Simulation summary

dissociation of adsorbed cyclo[CH2CH2CH2CHCH] into cyclo[CH2CH2CHCHCH]* and H* on Rh(211) by rev-vdW-DF2 (remark: not checked against measurements) -> reaction energy at infinite separation of the adsorbed species -0.38 eV
surface reaction CHCHO* + O* ⟶ CHCO* + OH* on the W(110) slab by rev-vdW-DF2 (remark: not checked against measurements) -> reaction energy at infinite separation of the adsorbed species 0.71 eV